{"formula": "GaInAsSb", "sg": "Pmm2", "xc": "DFT-PBEsol", "average volume per atom [Å³ per atom]": 28.4}
{"formula": "VW2Mo5", "sg": "#139", "xc": "DFT-r2SCAN", "ρ [g cm⁻³]": 12.11, "average distance from each atom to its closest neighbor [Å]": 2.707, "unit-cell parameter a [Å]": 4.431, "c [Å]": 12.55, "average nearest-neighbor distance at the 8-coordinate V site [Å]": 2.704}
{"formula": "Pb7Si", "sg": "#215", "xc": "DFT-PBEsol", "electronic density of states near the Fermi level (within about 0.2 eV) [states/eV per atom]": 0.272}
{"formula": "SrRh2Zn", "sg": "R-3m", "xc": "SevenNet-l3i5 (machine-learned potential)", "elastic tensor component C44 [GPa]": 3.73, "ν (Hill average)": 0.368}